Relaxed structures from a DFT study of Zn on Ga's site at the threading edge (a-type) dislocation in GaN (P63mc)

They can include metastable forms and reference structures, such as a clean host or a free molecule. Learned potentials proposed many of the starting structures, and made any amorphous part.

The defect in the perfect supercell (Ga335N336Zn, charge -1), relaxed in r2SCAN:
672
Lattice="17.5099 -19.2996 0 20.6935 19.2996 0 0 0 10.3674" pbc="T T T"
N 15.916 -14.7 1.944
N 19.102 -14.7 1.943
N 22.287 -14.702 1.946
N 11.14 -11.946 1.948
N 14.322 -11.943 1.948
N 17.509 -11.944 1.944
N 20.695 -11.943 1.948
N 23.878 -11.946 1.949
N 9.549 -9.189 1.95
N 12.732 -9.187 1.949
N 15.917 -9.188 1.948
N 19.101 -9.188 1.948
N 22.286 -9.188 1.949
N 25.469 -9.189 1.95
N 7.958 -6.433 1.949
N 11.141 -6.432 1.95
N 14.325 -6.432 1.95
N 17.509 -6.432 1.95
N 30.243 -6.433 1.95
N 6.367 -3.676 1.948
N 9.55 -3.675 1.949
N 28.651 -3.676 1.95
N 31.834 -3.677 1.948
N 1.594 -0.921 1.944
N 4.777 -0.92 1.945
N 7.96 -0.919 1.948
N 11.143 -0.919 1.95
N 30.242 -0.919 1.948
N 33.425 -0.92 1.945
N 36.608 -0.921 1.943
N 3.187 1.838 1.943
N 6.371 1.839 1.948
N 9.553 1.839 1.949
N 28.649 1.839 1.949
N 31.831 1.839 1.948
N 35.015 1.838 1.944
N 7.96 4.596 1.949
N 27.058 4.596 1.95
N 30.241 4.596 1.948
N 33.424 4.597 1.946
N 9.551 7.353 1.95
N 28.65 7.353 1.95
N 20.692 10.108 1.95
N 23.876 10.108 1.95
N 27.06 10.109 1.95
N 15.916 12.864 1.95
N 19.1 12.864 1.949
N 22.284 12.865 1.949
N 25.469 12.865 1.949
N 17.507 15.62 1.948
N 20.692 15.621 1.946
N 23.878 15.62 1.948
N 17.509 -17.461 2.014
N 20.693 -6.432 1.95
N 23.877 -6.432 1.95
N 27.06 -6.433 1.95
N 12.734 -3.675 1.95
N 15.917 -3.675 1.95
N 19.101 -3.675 1.951
N 22.285 -3.675 1.951
N 25.468 -3.675 1.95
N 14.326 -0.918 1.951
N 17.509 -0.919 1.951
N 20.692 -0.919 1.951
N 23.876 -0.919 1.951
N 27.059 -0.919 1.95
N 12.735 1.838 1.95
N 15.918 1.838 1.951
N 19.101 1.838 1.951
N 22.284 1.838 1.951
N 25.467 1.838 1.95
N 11.143 4.596 1.95
N 14.326 4.595 1.951
N 17.509 4.595 1.951
N 20.692 4.595 1.951
N 23.875 4.595 1.951
N 12.734 7.352 1.95
N 15.917 7.352 1.951
N 19.101 7.352 1.951
N 22.284 7.352 1.95
N 25.467 7.352 1.95
N 11.142 10.11 1.95
N 14.325 10.108 1.95
N 17.509 10.108 1.95
Ga 14.332 -15.627 2.577
Ga 17.509 -15.639 2.58
Ga 20.685 -15.627 2.577
Ga 12.736 -12.869 2.585
Ga 15.918 -12.872 2.581
Ga 19.099 -12.872 2.581
Ga 22.282 -12.869 2.585
Ga 11.142 -10.11 2.587
Ga 14.325 -10.111 2.587
Ga 17.509 -10.114 2.585
Ga 20.692 -10.111 2.587
Ga 23.875 -10.11 2.588
Ga 27.059 -10.109 2.588
Ga 9.549 -7.352 2.588
Ga 12.733 -7.352 2.588
Ga 15.917 -7.354 2.588
Ga 19.101 -7.354 2.588
Ga 22.285 -7.353 2.588
Ga 25.468 -7.352 2.589
Ga 28.652 -7.351 2.589
Ga 4.773 -4.593 2.587
Ga 7.956 -4.593 2.587
Ga 11.14 -4.594 2.588
Ga 14.325 -4.596 2.589
Ga 17.509 -4.596 2.589
Ga 20.693 -4.596 2.589
Ga 23.877 -4.595 2.589
Ga 27.061 -4.594 2.589
Ga 30.246 -4.593 2.588
Ga 3.178 -1.833 2.581
Ga 6.362 -1.835 2.585
Ga 9.547 -1.837 2.588
Ga 12.732 -1.838 2.589
Ga 15.917 -1.838 2.589
Ga 19.101 -1.838 2.589
Ga 22.285 -1.838 2.589
Ga 25.469 -1.837 2.589
Ga 28.654 -1.837 2.588
Ga 31.84 -1.835 2.585
Ga 35.024 -1.833 2.581
Ga 1.577 0.928 2.58
Ga 4.768 0.922 2.581
Ga 7.955 0.92 2.587
Ga 11.14 0.92 2.588
Ga 14.325 0.919 2.589
Ga 17.509 0.919 2.59
Ga 20.693 0.919 2.59
Ga 23.877 0.919 2.589
Ga 27.061 0.92 2.588
Ga 30.246 0.92 2.587
Ga 33.433 0.922 2.581
Ga 36.625 0.928 2.58
Ga 6.362 3.676 2.585
Ga 9.548 3.676 2.588
Ga 12.733 3.676 2.589
Ga 15.917 3.676 2.589
Ga 19.101 3.676 2.59
Ga 22.285 3.677 2.589
Ga 25.469 3.677 2.589
Ga 28.654 3.677 2.587
Ga 31.839 3.676 2.585
Ga 7.956 6.433 2.587
Ga 11.141 6.433 2.589
Ga 14.325 6.434 2.589
Ga 17.509 6.434 2.589
Ga 20.693 6.434 2.589
Ga 23.877 6.434 2.589
Ga 27.061 6.434 2.588
Ga 30.245 6.433 2.587
Ga 12.734 9.191 2.589
Ga 15.918 9.191 2.589
Ga 19.101 9.192 2.589
Ga 22.285 9.192 2.588
Ga 25.468 9.191 2.588
Ga 28.652 9.191 2.588
Ga 14.326 11.948 2.588
Ga 17.51 11.95 2.588
Ga 20.693 11.95 2.587
Ga 23.875 11.95 2.587
Ga 27.059 11.948 2.588
Ga 15.919 14.707 2.587
Ga 19.102 14.709 2.585
Ga 22.283 14.709 2.585
Ga 20.693 17.471 2.577
N 14.323 -15.622 4.532
N 17.509 -15.613 4.543
N 20.694 -15.622 4.532
N 12.732 -12.865 4.539
N 15.916 -12.861 4.535
N 19.102 -12.861 4.535
N 22.286 -12.865 4.539
N 11.141 -10.108 4.541
N 14.324 -10.106 4.54
N 17.509 -10.107 4.539
N 20.694 -10.106 4.54
N 23.877 -10.108 4.541
N 27.06 -10.109 4.542
N 9.55 -7.351 4.541
N 12.733 -7.35 4.541
N 15.917 -7.35 4.541
N 19.101 -7.35 4.541
N 22.285 -7.35 4.542
N 25.469 -7.351 4.542
N 28.652 -7.352 4.542
N 4.776 -4.597 4.54
N 7.959 -4.595 4.541
N 11.142 -4.594 4.542
N 14.325 -4.594 4.542
N 17.509 -4.594 4.542
N 20.693 -4.594 4.542
N 23.876 -4.594 4.542
N 27.06 -4.595 4.542
N 30.243 -4.595 4.541
N 3.186 -1.841 4.535
N 6.368 -1.838 4.539
N 9.551 -1.837 4.541
N 12.734 -1.837 4.542
N 15.918 -1.837 4.543
N 19.101 -1.837 4.543
N 22.284 -1.837 4.543
N 25.468 -1.837 4.542
N 28.651 -1.838 4.541
N 31.834 -1.839 4.539
N 35.016 -1.841 4.535
N 1.599 0.915 4.544
N 4.779 0.919 4.535
N 7.961 0.92 4.54
N 11.143 0.92 4.542
N 14.326 0.919 4.543
N 17.509 0.919 4.543
N 20.692 0.919 4.543
N 23.875 0.919 4.543
N 27.058 0.919 4.542
N 30.241 0.919 4.54
N 33.422 0.919 4.535
N 36.602 0.915 4.544
N 6.368 3.677 4.539
N 9.551 3.677 4.541
N 12.734 3.676 4.542
N 15.918 3.676 4.543
N 19.101 3.676 4.543
N 22.284 3.676 4.543
N 25.467 3.676 4.542
N 28.65 3.677 4.541
N 31.833 3.677 4.539
N 7.959 6.434 4.541
N 11.143 6.434 4.542
N 14.326 6.433 4.543
N 17.509 6.433 4.543
N 20.692 6.433 4.543
N 23.876 6.433 4.542
N 27.059 6.434 4.542
N 30.242 6.434 4.541
N 12.734 9.19 4.542
N 15.917 9.19 4.542
N 19.101 9.19 4.542
N 22.284 9.19 4.542
N 25.468 9.19 4.542
N 28.651 9.191 4.541
N 14.325 11.946 4.542
N 17.509 11.946 4.541
N 20.692 11.946 4.541
N 23.876 11.947 4.541
N 27.06 11.947 4.541
N 15.916 14.702 4.54
N 19.1 14.703 4.539
N 22.285 14.703 4.539
N 20.692 17.46 4.532
Ga 17.509 -17.461 5.17
Ga 15.919 -14.706 5.175
Ga 19.099 -14.706 5.175
Ga 22.279 -14.707 5.176
Ga 17.509 -11.951 5.177
Ga 11.144 -11.949 5.179
Ga 14.328 -11.949 5.177
Ga 20.69 -11.949 5.177
Ga 23.874 -11.949 5.179
Ga 9.551 -9.19 5.18
Ga 12.734 -9.191 5.179
Ga 15.918 -9.192 5.179
Ga 19.1 -9.193 5.179
Ga 22.284 -9.191 5.18
Ga 25.467 -9.191 5.18
Ga 7.957 -6.432 5.18
Ga 11.141 -6.433 5.18
Ga 14.325 -6.434 5.18
Ga 17.509 -6.435 5.18
Ga 20.692 -6.434 5.18
Ga 23.876 -6.433 5.181
Ga 27.06 -6.433 5.181
Ga 30.244 -6.432 5.18
Ga 6.364 -3.674 5.179
Ga 9.548 -3.675 5.18
Ga 12.733 -3.676 5.18
Ga 15.917 -3.677 5.181
Ga 19.101 -3.677 5.181
Ga 22.285 -3.676 5.181
Ga 25.469 -3.676 5.181
Ga 28.653 -3.675 5.18
Ga 31.837 -3.674 5.179
Ga 1.59 -0.916 5.175
Ga 4.77 -0.916 5.177
Ga 7.955 -0.918 5.179
Ga 11.14 -0.919 5.18
Ga 14.325 -0.919 5.181
Ga 17.509 -0.919 5.181
Ga 20.693 -0.919 5.181
Ga 23.877 -0.919 5.181
Ga 27.062 -0.918 5.18
Ga 30.246 -0.918 5.179
Ga 33.431 -0.916 5.177
Ga 36.611 -0.916 5.175
Ga 3.18 1.838 5.175
Ga 6.362 1.838 5.177
Ga 9.548 1.838 5.18
Ga 12.733 1.838 5.181
Ga 15.917 1.838 5.181
Ga 19.101 1.838 5.181
Ga 22.285 1.838 5.181
Ga 25.469 1.839 5.181
Ga 28.654 1.839 5.18
Ga 31.839 1.838 5.177
Ga 35.022 1.838 5.175
Ga 7.955 4.594 5.179
Ga 11.14 4.595 5.18
Ga 14.325 4.595 5.181
Ga 17.509 4.596 5.181
Ga 20.693 4.596 5.181
Ga 23.877 4.596 5.181
Ga 27.061 4.595 5.18
Ga 30.247 4.595 5.179
Ga 33.432 4.593 5.176
Ga 9.548 7.352 5.18
Ga 12.733 7.353 5.181
Ga 15.917 7.353 5.181
Ga 19.101 7.354 5.181
Ga 22.285 7.353 5.181
Ga 25.469 7.353 5.181
Ga 28.653 7.352 5.18
Ga 11.142 10.11 5.181
Ga 14.325 10.11 5.181
Ga 17.509 10.111 5.18
Ga 20.693 10.112 5.18
Ga 23.876 10.111 5.18
Ga 27.06 10.11 5.18
Ga 15.918 12.868 5.18
Ga 19.101 12.87 5.179
Ga 22.284 12.87 5.179
Ga 25.468 12.868 5.179
Ga 17.51 15.627 5.177
Ga 20.693 15.63 5.176
Ga 23.875 15.627 5.177
N 17.509 -17.461 7.122
N 15.91 -14.699 7.122
N 19.107 -14.699 7.122
N 22.288 -14.702 7.129
N 11.14 -11.945 7.132
N 14.323 -11.944 7.13
N 17.509 -11.946 7.13
N 20.695 -11.944 7.13
N 23.878 -11.945 7.132
N 9.549 -9.189 7.133
N 12.732 -9.188 7.132
N 15.917 -9.188 7.132
N 19.101 -9.188 7.132
N 22.286 -9.188 7.133
N 25.469 -9.189 7.134
N 7.958 -6.433 7.133
N 11.141 -6.432 7.133
N 14.325 -6.432 7.133
N 17.509 -6.432 7.133
N 20.693 -6.432 7.134
N 23.877 -6.432 7.134
N 27.06 -6.432 7.134
N 30.243 -6.433 7.134
N 6.367 -3.676 7.132
N 9.55 -3.675 7.133
N 12.734 -3.675 7.134
N 15.917 -3.675 7.134
N 19.101 -3.675 7.134
N 22.284 -3.675 7.134
N 25.468 -3.675 7.134
N 28.651 -3.676 7.133
N 31.835 -3.676 7.132
N 1.591 -0.926 7.122
N 4.775 -0.919 7.13
N 7.959 -0.919 7.132
N 11.143 -0.918 7.133
N 14.326 -0.919 7.134
N 17.509 -0.919 7.135
N 20.692 -0.919 7.135
N 23.876 -0.919 7.134
N 27.059 -0.919 7.134
N 30.242 -0.919 7.132
N 33.427 -0.919 7.13
N 36.61 -0.926 7.122
N 3.19 1.842 7.122
N 6.37 1.839 7.13
N 9.552 1.839 7.133
N 12.735 1.838 7.134
N 15.918 1.838 7.135
N 19.101 1.838 7.135
N 22.284 1.838 7.135
N 25.467 1.838 7.134
N 28.649 1.839 7.133
N 31.831 1.839 7.13
N 35.012 1.842 7.122
N 7.96 4.596 7.132
N 11.143 4.596 7.134
N 14.326 4.595 7.134
N 17.509 4.595 7.135
N 20.692 4.595 7.135
N 23.875 4.595 7.134
N 27.058 4.596 7.133
N 30.241 4.596 7.132
N 33.424 4.598 7.129
N 9.551 7.353 7.133
N 12.734 7.352 7.134
N 15.917 7.352 7.134
N 19.101 7.352 7.134
N 22.284 7.352 7.134
N 25.467 7.352 7.134
N 28.65 7.353 7.133
N 11.142 10.11 7.134
N 14.325 10.108 7.134
N 17.509 10.108 7.134
N 20.692 10.108 7.133
N 23.876 10.108 7.133
N 27.06 10.109 7.133
N 15.916 12.865 7.133
N 19.1 12.864 7.132
N 22.285 12.864 7.132
N 25.469 12.865 7.132
N 17.507 15.621 7.13
N 20.692 15.62 7.129
N 23.877 15.621 7.13
Ga 14.33 -15.625 7.769
Ga 17.509 -15.624 7.78
Ga 20.688 -15.626 7.769
Ga 12.736 -12.868 7.769
Ga 15.917 -12.872 7.772
Ga 19.101 -12.872 7.772
Ga 22.282 -12.868 7.77
Ga 11.142 -10.11 7.771
Ga 14.325 -10.111 7.771
Ga 17.509 -10.114 7.77
Ga 20.692 -10.111 7.771
Ga 23.875 -10.11 7.771
Ga 27.059 -10.109 7.772
Ga 9.549 -7.352 7.772
Ga 12.733 -7.352 7.772
Ga 15.917 -7.354 7.772
Ga 19.1 -7.354 7.772
Ga 22.285 -7.353 7.772
Ga 25.468 -7.352 7.772
Ga 28.652 -7.351 7.772
Ga 4.772 -4.593 7.771
Ga 7.956 -4.593 7.771
Ga 11.14 -4.594 7.772
Ga 14.325 -4.596 7.772
Ga 17.509 -4.596 7.772
Ga 20.693 -4.596 7.773
Ga 23.877 -4.595 7.773
Ga 27.061 -4.594 7.772
Ga 30.246 -4.593 7.772
Ga 3.177 -1.834 7.772
Ga 6.361 -1.835 7.77
Ga 9.547 -1.837 7.772
Ga 12.732 -1.838 7.772
Ga 15.917 -1.838 7.773
Ga 19.101 -1.838 7.773
Ga 22.285 -1.838 7.773
Ga 25.469 -1.837 7.773
Ga 28.654 -1.837 7.772
Ga 31.84 -1.835 7.77
Ga 35.025 -1.834 7.772
Ga 1.589 0.92 7.78
Ga 4.769 0.923 7.772
Ga 7.955 0.921 7.771
Ga 11.14 0.92 7.772
Ga 14.325 0.919 7.773
Ga 17.509 0.919 7.773
Ga 20.693 0.919 7.773
Ga 23.877 0.919 7.773
Ga 27.061 0.92 7.772
Ga 30.246 0.921 7.771
Ga 33.433 0.923 7.772
Ga 36.612 0.92 7.78
Ga 6.363 3.676 7.77
Ga 9.548 3.676 7.771
Ga 12.733 3.676 7.773
Ga 15.917 3.676 7.773
Ga 19.101 3.676 7.773
Ga 22.285 3.677 7.773
Ga 25.469 3.677 7.772
Ga 28.654 3.677 7.771
Ga 31.838 3.676 7.769
Ga 7.956 6.433 7.771
Ga 11.141 6.433 7.772
Ga 14.325 6.434 7.773
Ga 17.509 6.434 7.773
Ga 20.693 6.434 7.773
Ga 23.877 6.434 7.772
Ga 27.061 6.434 7.772
Ga 30.245 6.433 7.771
Ga 12.734 9.191 7.772
Ga 15.918 9.191 7.772
Ga 19.101 9.192 7.772
Ga 22.285 9.192 7.772
Ga 25.468 9.191 7.772
Ga 28.652 9.191 7.772
Ga 14.326 11.948 7.772
Ga 17.51 11.949 7.771
Ga 20.693 11.95 7.771
Ga 23.876 11.949 7.771
Ga 27.059 11.948 7.771
Ga 15.92 14.707 7.771
Ga 19.102 14.708 7.769
Ga 22.283 14.708 7.769
Ga 20.692 17.468 7.769
N 14.321 -15.621 9.72
N 17.508 -15.552 9.694
N 20.696 -15.621 9.72
N 12.73 -12.863 9.723
N 22.288 -12.863 9.723
N 15.907 -12.849 9.722
N 19.111 -12.85 9.722
N 11.14 -10.107 9.725
N 14.321 -10.102 9.723
N 17.509 -10.104 9.723
N 20.697 -10.102 9.724
N 23.878 -10.107 9.725
N 27.061 -10.108 9.726
N 9.55 -7.351 9.725
N 25.469 -7.351 9.726
N 28.652 -7.352 9.726
N 12.732 -7.349 9.725
N 15.917 -7.349 9.725
N 19.101 -7.349 9.725
N 22.286 -7.349 9.725
N 4.778 -4.601 9.723
N 7.959 -4.596 9.725
N 11.142 -4.594 9.725
N 14.325 -4.594 9.726
N 17.509 -4.594 9.726
N 20.693 -4.594 9.726
N 23.877 -4.593 9.726
N 27.059 -4.595 9.726
N 30.242 -4.596 9.725
N 3.191 -1.854 9.722
N 35.01 -1.854 9.722
N 6.37 -1.839 9.723
N 9.552 -1.837 9.725
N 12.735 -1.837 9.726
N 15.918 -1.837 9.726
N 19.101 -1.837 9.726
N 22.284 -1.837 9.726
N 25.467 -1.837 9.726
N 28.65 -1.838 9.725
N 31.831 -1.84 9.723
N 1.652 0.885 9.694
N 4.793 0.92 9.722
N 7.966 0.92 9.724
N 11.145 0.92 9.725
N 14.327 0.919 9.726
N 17.509 0.919 9.727
N 20.692 0.919 9.727
N 23.875 0.919 9.726
N 27.056 0.919 9.725
N 30.235 0.919 9.724
N 33.408 0.92 9.722
N 36.55 0.885 9.694
N 6.37 3.679 9.723
N 9.552 3.677 9.725
N 12.735 3.676 9.726
N 15.918 3.676 9.726
N 19.101 3.676 9.727
N 22.284 3.676 9.726
N 25.467 3.676 9.726
N 28.649 3.677 9.725
N 31.831 3.679 9.723
N 7.961 6.435 9.724
N 11.143 6.434 9.726
N 14.326 6.433 9.726
N 17.509 6.433 9.726
N 20.692 6.433 9.726
N 23.875 6.433 9.726
N 27.058 6.434 9.725
N 30.241 6.435 9.724
N 12.734 9.19 9.726
N 15.917 9.189 9.726
N 19.101 9.189 9.726
N 22.284 9.189 9.726
N 25.468 9.19 9.726
N 28.651 9.191 9.725
N 14.324 11.945 9.725
N 17.509 11.945 9.725
N 20.692 11.945 9.724
N 23.876 11.945 9.725
N 27.061 11.945 9.725
N 15.913 14.698 9.724
N 19.1 14.7 9.723
N 22.285 14.7 9.723
N 20.692 17.458 9.72
Zn 17.509 -17.461 10.361
Ga 15.932 -14.71 10.351
Ga 19.085 -14.71 10.351
Ga 22.278 -14.708 10.359
Ga 17.509 -11.952 10.356
Ga 11.143 -11.948 10.362
Ga 14.324 -11.945 10.361
Ga 20.693 -11.946 10.361
Ga 23.875 -11.948 10.362
Ga 9.55 -9.19 10.363
Ga 12.733 -9.189 10.363
Ga 15.917 -9.192 10.362
Ga 19.101 -9.192 10.362
Ga 22.285 -9.189 10.363
Ga 25.468 -9.19 10.364
Ga 7.957 -6.432 10.363
Ga 11.141 -6.432 10.364
Ga 14.325 -6.434 10.363
Ga 17.509 -6.434 10.364
Ga 20.692 -6.434 10.364
Ga 23.877 -6.432 10.364
Ga 27.06 -6.433 10.364
Ga 30.244 -6.432 10.364
Ga 6.364 -3.674 10.362
Ga 9.548 -3.675 10.363
Ga 12.733 -3.676 10.364
Ga 15.917 -3.677 10.364
Ga 19.101 -3.677 10.365
Ga 22.285 -3.676 10.365
Ga 25.469 -3.675 10.364
Ga 28.653 -3.675 10.364
Ga 31.837 -3.674 10.362
Ga 1.593 -0.902 10.351
Ga 4.769 -0.916 10.356
Ga 7.956 -0.917 10.362
Ga 11.141 -0.919 10.364
Ga 14.325 -0.919 10.365
Ga 17.509 -0.919 10.365
Ga 20.693 -0.919 10.365
Ga 23.877 -0.919 10.365
Ga 27.061 -0.918 10.364
Ga 30.246 -0.917 10.362
Ga 33.432 -0.916 10.357
Ga 36.609 -0.902 10.351
Ga 3.169 1.829 10.351
Ga 6.367 1.839 10.361
Ga 9.55 1.839 10.363
Ga 12.734 1.838 10.364
Ga 15.917 1.838 10.365
Ga 19.101 1.838 10.365
Ga 22.285 1.838 10.365
Ga 25.468 1.839 10.364
Ga 28.651 1.839 10.363
Ga 31.834 1.839 10.361
Ga 35.032 1.829 10.351
Ga 7.956 4.595 10.362
Ga 11.141 4.595 10.364
Ga 14.325 4.595 10.365
Ga 17.509 4.596 10.365
Ga 20.693 4.596 10.365
Ga 23.877 4.596 10.365
Ga 27.061 4.596 10.364
Ga 30.246 4.595 10.362
Ga 33.433 4.592 10.359
Ga 9.549 7.352 10.364
Ga 12.733 7.352 10.364
Ga 15.917 7.353 10.365
Ga 19.101 7.353 10.365
Ga 22.285 7.353 10.364
Ga 25.468 7.353 10.364
Ga 28.653 7.352 10.363
Ga 11.142 10.11 10.364
Ga 14.325 10.109 10.364
Ga 17.509 10.111 10.364
Ga 20.693 10.111 10.364
Ga 23.876 10.111 10.364
Ga 27.06 10.109 10.364
Ga 15.917 12.866 10.363
Ga 19.102 12.869 10.362
Ga 22.284 12.869 10.362
Ga 25.468 12.866 10.363
Ga 17.508 15.623 10.361
Ga 20.692 15.632 10.359
Ga 23.877 15.623 10.361
